Calculated properties

[SevenNet-l3i5 (machine-learned potential)] Pt2CuIn (space group I4/mmm, #139): elastic constant C44 = 52.61 GPa, Poisson's ratio (Hill average) = 0.382, longitudinal speed of sound in a polycrystal = 3.898 km/s, transverse speed of sound in a polycrystal = 1.702 km/s, elastic Debye temperature = 227.5 K
[DFT-HSE06] chalcopyrite AgGaS2 (space group I-42d, #122): lattice constant a = 5.764 Å, density = 4.623 g/cm³, mean distance to the nearest neighbour = 2.359 Å [measured: a = 5.755 Å, density = 4.72 g/cm³ (chalcopyrite, X-ray)]
[r2SCAN+rVV10] BiNbO4 (space group Cmc21): onset of strong absorption (10 per μm) = 3.643 eV, reflectance at 589 nm = 20.16 %, refractive index at 589 nm = 2.630, extinction coefficient at 589 nm = 0.000, refractive index at 193 nm = 2.039, extinction coefficient at 193 nm = 1.707
[DFT-r2SCAN] ZrTiGe4 (space group Amm2, #38): volume = 17.2 Å³/atom
[DFT-PBEsol] FeCoC (space group P2_12_12, #18), 2:2 superlattice: density = 7.875 g/cm³, mean distance to the nearest neighbour = 1.881 Å, lattice constant a = 4.298 Å, lattice constant b = 4.436 Å, lattice constant c = 5.610 Å, mean distance from Co to its 3 nearest neighbours = 1.880 Å
[DFT-PBEsol] Pb2H2O2ClBr (space group P3m1, #156): formation energy = -1.14 eV/atom
[WC] ZnCrN2 (space group P63mc): volume = 9.1 Å³/atom
[MACE-MPA-0+D3(BJ) (machine-learned potential)] BaSr2SnO (space group P4/mmm, #123): volume = 28.7 Å³/atom
[RPA@r2SCAN] Sr2SbBr (space group R-3m): formation energy = -1.70 eV/atom
[MACE-MPA-0 (machine-learned potential)] SrCaCo4Ga4 (space group F222, #22), 1:1 superlattice: volume = 18.2 Å³/atom
[PBEsol+D3(BJ)] B2AsP (space group Pmc2_1, #26): calculated band gap = 0.70 eV
[DFT-r2SCAN] Hf3Ti3Te4Se2 (space group R32), 2 + 2 superlattice: volume = 21.0 Å³/atom
[DFT-HSE06] Y4AlGaSn4 (space group Pmmn), 2 + 2 superlattice (remark: doubtful: it includes the strain energy of another functional's geometry): formation energy = -0.69 eV/atom
[DFT-r2SCAN] HgCdSTe (space group R3m): volume = 30.5 Å³/atom
[TM] TiGeO4 (space group I4_1/amd, #141) (remark: doubtful: it includes the strain energy of another functional's geometry): formation energy = -2.32 eV/atom
[SOGGA] AgIn3SbAsSe2 (space group Pmm2, #25), 1:1 superlattice: formation energy = -0.18 eV/atom
[DFT-HSE06] Ta2SnMoS6Se2 (space group Pm, #6), 1:1 superlattice: calculated band gap = 0.00 eV
[DFT-PBEsol] Pd3Pt3Cu4 (space group P2/m, #10), 1:1 superlattice: density of states within about 0.4 eV of the Fermi level = 0.848 states/eV per atom, shear modulus (Hill average) = 76.11 GPa, Young's modulus (Hill average) = 204.2 GPa, Poisson's ratio (Hill average) = 0.342, longitudinal speed of sound in a polycrystal = 4.722 km/s, transverse speed of sound in a polycrystal = 2.316 km/s
[DFT-PBEsol] CdZr3 (space group I4/mmm, #139): density of states within about 0.4 eV of the Fermi level = 0.939 states/eV per atom
[G0W0+BSE] SiGeO4 (space group P2221), 2 + 2 superlattice: binding energy of the lowest direct exciton = 1.758 eV, energy of the lowest bright exciton = 6.373 eV, refractive index at 589 nm with excitons = 1.565
[DFT-HSE06] Al2SeS (space group Cmme, #67), 2:2 superlattice: density = 3.675 g/cm³, mean distance to the nearest neighbour = 2.397 Å, lattice constant a = 5.301 Å, lattice constant b = 10.63 Å, lattice constant c = 10.59 Å, mean distance from S to its 5 nearest neighbours = 2.559 Å
[DFT-PBEsol] CdHgZn4Se2Te4 (space group C222, #21), 1:1 superlattice: volume = 25.1 Å³/atom
[DFT-HSE06] TaNbPd2 (space group Pmma, #51), 1:1 superlattice: density of states within about 0.4 eV of the Fermi level = 0.500 states/eV per atom
[sX-LDA] InBiV2O8 (space group I-4, #82), 1:1 superlattice: onset of strong absorption (10 per μm) = 3.488 eV, reflectance at 589 nm = 18.54 %, refractive index at 589 nm = 2.512, extinction coefficient at 589 nm = 0.000, refractive index at 193 nm = 2.522, extinction coefficient at 193 nm = 1.076
[PET-OMat-S (machine-learned potential)] Y2Fe2In (space group Cmmm, #65): formation energy = -0.21 eV/atom
[DFT-PBEsol] TiNbBi (space group P4/nmm) (remark: doubtful: the average over energy may be far from the value at the Fermi level itself, and can even change the other way): density of states within about 0.4 eV of the Fermi level = 0.706 states/eV per atom
[DFT-PBEsol] TaMoRhCu5 (space group Cm), 2 + 2 superlattice: calculated band gap = 0.00 eV
[DFT-PBEsol] Sc2Fe2CoAl (space group C2/m): mean distance from Fe to its 6 nearest neighbours = 2.468 Å
[DFT-r2SCAN] WB4 (space group Immm, #71): formation energy = -0.12 eV/atom
[DFT-HSE06] Hf2ZrTiN2 (space group Pm), 1 + 1 superlattice: formation energy = -1.28 eV/atom
[DFT-r2SCAN] Ba2NiPtRu2Ge4 (space group P-4m2, #115), 1:1 superlattice: density of states within about 0.4 eV of the Fermi level = 0.360 states/eV per atom
[HSE06+D3(BJ)] ZrTaSeTe3 (space group P3m1, #156): density of states within about 0.4 eV of the Fermi level = 0.338 states/eV per atom